titanium niobium sulfide (TiNbS4) [#187] by PBE+rVV10L → DOS within ~0.2 eV of E_F 0.536 states/eV per atom